Simulation summary

Q: What does HSE06 give for a Mg interstitial defect (Mg_i) in luzonite Ga3AlAs4 in P-43m (alloy with ordered site occupancies)?
A: The shortest Mg–As bond length, q = +2 is 2.53 Å.